DFT results

crystal	symmetry	theory	calculated smallest valence-to-conduction band gap at the same k-point [eV]
Mo2S3Se	Cm	GLLB-SC	1.856